Calculated properties

compound, symmetry, system, functional, midgap formation energy [eV]
ordered CaSe0.2S0.8, C2/m, "sulfur-on-selenium antisite, in the growth environment that most promotes this defect", r2SCAN with HSE06 band edges, -0.05